DFT results

compound; symmetry; method; atomic volume [Å3/atom]
BeCd3Se4; I-42m, No. 121; hybrid DFT (HSE06); 25.4
Ca3Cu2As4O16; P1, No. 1; r²SCAN+U; 14.7
Sc4P3Se; Cmmm, No. 65; DFT (r2SCAN); 19.1
HfSnSi4O12; C2/c; DFT (r2SCAN); 12.8
Mg2Zr5O12; P-1; r²SCAN+rVV10; 11.6
Zr3Fe4Si4; Immm; DFT (r2SCAN); 14.7
Cs4P2Se9; C2/c, No. 15; r²SCAN+rVV10; 34.6
LiLa3Se4; Cmmm; r²SCAN+rVV10; 27.1